Simulation summary

DFT (r2SCAN) predicts that an In atom (neighbours O at 2.06, 2.08, 2.09, 2.15 and 2.16 Å; nearest metal Ga at 2.93 Å; 4.96 Å from the defect) at an O vacancy holding one H (charge 0; as H on metal; the missing O was bonded to 1 In, 1 Ga and 1 Zn; nearest metals Ga at 1.9 Å, Zn at 2.3 Å, In at 2.3 Å, Zn at 2.7 Å and In at 3.2 Å) in a-InGaZnO4 at a low density of 5.24 g/cm³ (remark: not checked against measurements; a learned potential made the glass; it may ionize in a larger cell; this method's Ga and In couplings were 30 to 70% too small in two measured radicals; the isotropic part lacks core polarization; this form is never the stable one in HSE06) has an isotropic hyperfine parameter a for In-115 of 56.7 MHz, a ¹¹⁵In HFCC (smallest-magnitude principal component) of 56.5 MHz, an intermediate-magnitude principal value of the ¹¹⁵In hyperfine tensor of 56.7 MHz and a largest-magnitude principal value of the ¹¹⁵In hyperfine tensor of 57.0 MHz.

DFT (PBEsol) predicts that tungsten at an interstitial site in HfO2 [Pca21] (in the energetically most favorable arrangement on its migration route) (remark: not checked against measurements) has a relaxation volume in charge state +2 with the Fermi level at the valence band maximum of 16.0 Å3 and a relaxation volume of the defect with charge +2, electron chemical potential at the CBM of 19.6 Å3.

hybrid DFT (HSE06) gives interstitial Au in alpha-quartz SiO2 [P3221] (charge +2, spin 1/2, about C2 symmetry, nucleus: Au with 2 O at 2.04 Å, part of the defect and with the most spin) (remark: transition-metal guests' couplings missed their lab check; the orbital term is left out, and may be large) a ¹⁹⁷Au isotropic hyperfine coupling constant of 368 MHz and a b(¹⁹⁷Au) (A∥ = A_iso + 2b) of 24.3 MHz.

DFT (r2SCAN) gives C at a (20-21)[1-210] STGB in hcp Ru (interstitial, 1.39 solute atoms/nm²) a minimum C-Ru internuclear distance of 2.05 angstrom, a Bader charge of the C solute of -0.86 e and an extra boundary-normal displacement of the grains compared with the clean boundary (positive = expansion) of 0.06 angstrom.

transition-state theory on HSE06-D3(BJ)//r2SCAN+rVV10 predicts that the reaction SiHCl3(g) → SiHCl2* + Cl* (dissociative adsorption; the two halves go to the two atoms of one dimer) at whichever two nearby dimer atoms give the lowest path (bare Si and bare Si) on clean Si(001)-2x1 with its in-plane lattice constant changed by +1.5% (lateral cell area of 2.44 nm²) (remark: r2SCAN+rVV10 missed its lab check on barriers; a barrierless path may exist) has a log10 of the number of barrier crossings per second per free site from the gas at 1 Torr, 400 °C of 3.7, a log10 of the number of barrier crossings per second per free site from the gas at 1 Torr, 600 °C of 3.2, a log10 of the number of barrier crossings per second per free site from the gas at 1 Torr, 800 °C of 2.9, a log10 of the number of barrier crossings per second per free site from the gas at 1 Torr, 1000 °C of 2.7, a common logarithm of the rate constant in s⁻¹ for the adsorbed reactant to cross the barrier at 400 °C of 11.2 and a common logarithm of the rate constant in s⁻¹ for the adsorbed reactant to cross the barrier at 600 °C of 11.4.